Computed values

formula & space group & case & theory & remark & surface formation energy [J/m²] \\
\hline
tetragonal V$_2$Ru$_3$Be(110) slab & P4/mmm, tetragonal & - & DFT (r2SCAN) & - & 2.8 \\
Ir3Ge4 & C2/m & (001) surface & DFT (r2SCAN) & - & 1.3 \\
tetragonal ZnAu$_2$O$_4$(001) slab & I4$_1$/amd, tetragonal & - & DFT (PBEsol) & may be polar & 0.6 \\
monoclinic TlGa$_7$Al$_{24}$N$_{32}$(20-1) slab & Cm, monoclinic & - & DFT (r2SCAN) & may be polar & 2.7 \\
orthorhombic Hf$_3$AlN(010) slab & Cmcm, orthorhombic & - & DFT (r2SCAN) & - & 2.2 \\
AuZnAl & F-43m & (331) surface & DFT (r2SCAN) & - & 1.1 \\
TaVW & Imma & (110) surface & DFT (r2SCAN) & - & 3.6 \\
tetragonal LaNiGeH(001) slab & P4/nmm, tetragonal & spin-paired calculation & DFT (r2SCAN) & - & 1.1 \\
trigonal LiSnSbSe$_3$(10-13) slab & P3m1, trigonal & - & r2SCAN+rVV10 & - & 0.3 \\
rhombohedral Rh$_3$TlPbS$_2$(10-17) slab & R-3m, rhombohedral & - & r2SCAN+rVV10 & - & 1.2 \\
orthorhombic TiNb$_3$Ni$_{12}$(041) slab & Pmm2, orthorhombic & spin-paired calculation & DFT (r2SCAN) & - & 2.5 \\
double perovskite Ba2CoWO6(110) surface & - & - & DFT (r2SCAN) & - & 1.0 \\
stannite CuZn2GaSe4 & I-42m & (001) surface & DFT (r2SCAN) & - & 0.6 \\
Y9Ga5S21 & R3 & (02-21) surface & DFT (r2SCAN) & - & 0.7 \\
BaNd2ZnO5 & I4/mcm & (213) surface & r2SCAN+rVV10 & - & 1.4 \\
La3Ni3Al & Cmcm & (001) surface, no spin & DFT (r2SCAN) & - & 0.9 \\